DFT results

Q: What does hybrid DFT (HSE06) give for an oxygen vacancy complexed with arsenic replacing germanium in rutile GeO2 [P42/mnm] (charge 0, spin 1/2, about Cs symmetry, nucleus: O with 3 Ge at 1.85 to 1.94 Å, 1.94 Å from the atom with the most spin) (remark: this charge is never the stable one)?
A: The atomic p spin population ρ_p (PAW sphere) is 0.050 electrons.

Q: What does hybrid DFT (HSE06) give for zinc replacing titanium in anatase TiO2 [I41/amd] (charge -1, spin 1/2, about C2v symmetry, nucleus: O with 3 Ti at 1.92 to 1.99 Å, 2.7 Å from the atom with the most spin, mean of 4 alike) (remark: this charge is never the stable one)?
A: The atomic p spin population ρ_p (PAW sphere) is 0.032 electrons.

Q: What does hybrid DFT (HSE06) give for Ga on Zr's site next to N on O's site in monoclinic ZrO2 [P21/c] (charge -1, spin 1/2, on the O site with 3 Zr at a mean 2.09 Å, about C1 symmetry, nucleus: O with 3 Zr at 2.04 to 2.17 Å, 2.96 Å from the atom with the most spin) (remark: this charge is never the stable one)?
A: The atomic p spin population ρ_p (PAW sphere) is 0.017 electrons.

Task: estimate the hybrid DFT (HSE06) result for Al on Si's site next to La on Hf's site in HfSiO4 [I41/amd] (charge -1, spin 1/2, about C1 symmetry, nucleus: O with 1 Al at 1.69 Å, 1 Hf at 2.02 Å and 1 La at 2.35 Å, 2.47 Å from the atom with the most spin).
Answer: atomic p spin population ρ_p (PAW sphere) 0.100 electrons